Simulation summary

Formula	Space group	Method	Remark	Energy relative to the I4/mmm structure [meV/atom]
Ir<sub>3</sub>Ru	Pm-3m	RPA@r2SCAN	-	-8.82
Pt<sub>2</sub>Ta	Immm	MS2	doubtful: it includes the strain energy of another functional's geometry	-23.18